Computed values

HSE06 predicts that In4ZnAs4S (space group R3m) (on the lattice of ZnIn4P4S) has a theoretical smallest direct gap of 0.812 eV.